Simulation summary

According to GGA-PBEsol, an arsenic-on-sulfur substitution (site 2 of 2) in a sheet of ZrS2I2 (1 out of 12) has a VBM depth below vacuum of 5.4 eV. At the GGA-PBEsol level, the (110) surface of Ra2CaWO6 in Fm-3m (12.0 Å film) (remark: doubtful: the cell isn't fully relaxed) shows a VBM depth below vacuum of 5.2 eV. According to HISS, half-Heusler ZrPdGe(110) surface in F-43m (slab thickness = 10.8 Å) has a VBM depth below vacuum of 4.1 eV. According to HSE06, the (100) surface plane of germanium(IV) oxide (GeO2) in C2/m (slab thickness = 13.7 Å) has a VBM depth below vacuum of 9.8 eV. At the GGA-PBEsol level, the (11-20) surface of Ga5PAs3Sb in R3m (8.1 Å film) shows a VBM depth below vacuum of 4.9 eV. According to r2SCAN+rVV10, Sr2Sc2O5(010) surface in C2/m (slab thickness = 6.2 Å) has a VBM depth below vacuum of 4.3 eV. According to rev-vdW-DF2, a nanosheet of Zr2TiSe6 in P-31m (1L) has a VBM depth below vacuum of 5.6 eV. At the OFR2 level, the (110) surface plane of cadmium monoxide (CdO) in I4/mcm (slab thickness = 10.8 Å) shows a VBM depth below vacuum of 4.8 eV. According to HISS+SOC, B4PAs2Sb(010) surface in Cm (slab thickness = 3.4 Å) has a VBM depth below vacuum of 6.1 eV. According to r2SCAN+D3(BJ), a nanosheet of YHBrI in P6_3mc (layer count 4) (remark: doubtful) has a VBM depth below vacuum of 5.7 eV. According to TPSS, the (110) surface of MgSnN2 in I-42d (6.8 Å film) has a VBM depth below vacuum of 5.1 eV. According to GGA-PBEsol, La2PAs(11-20) surface in R-3m (slab thickness = 4.3 Å) has a VBM depth below vacuum of 3.5 eV.